First-principles data

CH2C(O)O(ads) → CHC(O)O(ads) + H(ads) on the Ru(10-15) surface
functional: rev-vdW-DF2
remark: this method missed its lab check
Ea from the adsorbed reactant: 0.63 eV

reaction CF3C(O)2CHC(CF3)O* → hfac* + O* on Rh(111), hfac: hexafluoroacetylacetonate
functional: optB88-vdW//rev-vdW-DF2
remark: the same calculation in rev-vdW-DF2 missed its lab check
Ea from the adsorbed reactant: 0.29 eV